Computed values

formula; method; crystallographic density D_x [g/cm3]; avg. NN distance r_NN [angstrom]; unit cell dimension a [angstrom]; min. NN distance for Mo [angstrom]; measured
B1-MoN; PBEsol; 9.246; 2.145; 4.291; 2.145; "MoN (B1, Fm-3m): a = 4.24 Å (film, after annealing at 6 GPa and 1200 C, minority phase, X-ray diffraction); MoN (hexagonal): density = 9.2 g/cm³ (298 K)"